Simulation summary

Calculations on a (103) slab of tetragonal YAgHfSe4 [#91] with DFT-r2SCAN yield a surface energy of 0.6 J m⁻². Calculations on a (100) slab of tetragonal CsScTe2 [#140] with DFT-r2SCAN yield a surface energy of 0.2 J m⁻². Calculations on a (0001) slab of trigonal Ca2Sc2O5 [#164] with r2SCAN+rVV10 yield a surface energy of 0.3 J m⁻². Calculations on a (100) slab of triclinic Ca15Sc(BO3)(SeO3)15 [#1] with DFT-r2SCAN yield a surface energy of 0.3 J m⁻². Calculations on a (21-31) slab of rhombohedral La6Cu7Sb8 [#146] with DFT-r2SCAN yield a surface energy of 0.9 J m⁻². Calculations on a (0001) slab of trigonal Mg2Zr [#164] with DFT-PBEsol yield a surface energy of 0.7 J m⁻². Calculations on a (110) slab of tetragonal LaZr2VO8 [#121] with DFT-r2SCAN yield a surface energy of 0.9 J m⁻². With DFT-r2SCAN, we obtain for the (102) surface of CuZn2InSe4 [I-42m] a surface energy of 0.4 J m⁻². With DFT-r2SCAN, we obtain for a (111) slab of cubic Ti2RuOs [#225] a surface energy of 3.2 J m⁻². With DFT-r2SCAN, we obtain for a (111) slab of orthorhombic Fe5AlB4 [#47] a surface energy of 2.4 J m⁻². Calculations on a (100) slab of orthorhombic LiRh4In5 [#65] with r2SCAN+rVV10 yield a surface energy of 1.2 J m⁻². Calculations on the (110) surface of Sr4PtBO3N [P4/nmm] with DFT (LDA) yield a surface energy of 0.8 J m⁻². With DFT-r2SCAN, we obtain for a (111) slab of orthorhombic WRe2Fe2CoP3 [#62] a surface energy of 2.4 J m⁻². Calculations on a (100) slab of orthorhombic ZnTa2O6 [#60] with DFT-r2SCAN yield a surface energy of 1.0 J m⁻². With DFT-r2SCAN, we obtain for the (20-21) surface of HgScHf2N2 [P63/mmc] a surface energy of 1.7 J m⁻². Calculations on the (30-2) surface of As15Te2S16Br15 [P1] with r2SCAN+rVV10 yield a surface energy of 0.2 J m⁻². With r2SCAN+rVV10, we obtain for a (001) slab of tetragonal MgCd2BeS4 [#82] a surface energy of 0.9 J m⁻². Calculations on a (011) slab of monoclinic Co4Ge3As [#6] with DFT-r2SCAN yield a surface energy of 1.6 J m⁻². With r2SCAN+rVV10, we obtain for a (010) slab of triclinic LiMgZn12AlGeF32 [#1] a surface energy of 0.6 J m⁻². Calculations on the (011) surface of Zr6CuAu2 [Fmmm] with DFT-PBEsol yield a surface energy of 1.9 J m⁻². Calculations on the (112) surface of TaAl2Si [I4/mmm] with DFT-r2SCAN yield a surface energy of 1.0 J m⁻². Calculations on the (11-20) surface of MgAu2Ga [P63/mmc] with DFT-r2SCAN yield a surface energy of 1.0 J m⁻². With DFT-r2SCAN, we obtain for a (100) slab of orthorhombic Li2MgCdTe2Br2 [#26] a surface energy of 0.2 J m⁻². Calculations on the (103) surface of YNiSn3 [I4/mmm] (no spin) with DFT-r2SCAN yield a surface energy of 0.9 J m⁻².